Calculations on a Cd_Li center in LiScHf2O6 [R3, no. 146] (1 in 4) with r²SCAN yield an a-axis length of 5.386 Å, a c of 14.34 Å, a mean distance between the dopant and its 3 nearest neighbours of 2.209 Å and a relative change in volume per atom of 1.953 %.
Calculations on In4AsP3S4 [Cm, no. 8] with r²SCAN yield an average DOS within approximately ±0.4 eV of the Fermi level of 0.115 states/eV per atom and a formation energy referenced to the P21/m phases of InAsS and InPS of -3.330 meV per atom.
With GGA-PBEsol, we obtain for the Cd3S2Se (10-10) surface [P6_3mc, no. 186] (7.3 Å film) an ionisation energy of 5.74 eV.
Calculations on a Ga_V center in wolframite-type indium orthovanadate (1 in 4) with r²SCAN yield a cell spin magnetic moment of 2 μB and a maximum local spin moment of 0.734 μB.
With EAM (force field), we obtain for Ti4Cu5Ag [Cmmm, no. 65] (remark: doubtful: it relaxed to a cell whose proportions differ from the given one's by over 8%) a volume per atom of 14.9 A^3/atom.
Calculations on an As_S center (site 2 of 2) in TaW3S2Se6 [P3m1, no. 156] (1 in 6) with HSE06+D3(BJ) yield an average DOS within approximately ±0.4 eV of the Fermi level of 0.227 states/eV per atom.
With r²SCAN, we obtain for a V_Ga[0] center (4-fold site) in Sr5InGa5 [P-6m2, no. 187] (33-atom cell, from the pure elements) an E_form of 1.37 eV.
With r²SCAN+rVV10, we obtain for the Ru5Ni3 (11-20) surface [P-6m2, no. 187] (6.6 Å film) a vacuum work function of 4.58 eV.